Computed values

r2SCAN meta-GGA predicts that Nb₆AuIn in P4/mmm has a volume of 18.3 Å³ per atom.